Calculated properties

Calculations on Ru4Ir4Ni (space group I4/mmm, tetragonal) with optB88-vdW (remark: doubtful: it includes the strain energy of another functional's geometry) yield a ΔH_f of 0.00 eV/atom.
With MACE-MPA-0 (machine-learned potential), we obtain for the point defect Ir(Ru) in La5Ru2 (space group P-1, triclinic) (substituted fraction x = 1/8) a ΔE_sub of -1.02 eV.
Calculations on LaCuAu2 (space group Cmcm) with r2SCAN yield a DOS near E_F (about ±0.4 eV) of 0.444 states/eV per atom, a G_VRH of 25.37 GPa, a Hill-averaged Young's modulus of 69.13 GPa, a ΔH_mix relative to LaAu3 (P63/mmc) and LaCu3 (P63/mmc) of -30.03 meV per atom, a Poisson's ratio ν_H in the Hill approximation of 0.363 and a polycrystalline longitudinal sound velocity of 3.203 km s⁻¹.
Calculations on an ordered Cs0.5K0.5C(010) slab (space group Pnma, orthorhombic) (t_film = 11.7 Å) with SG4 yield an ionization potential (IP) of 3.17 eV.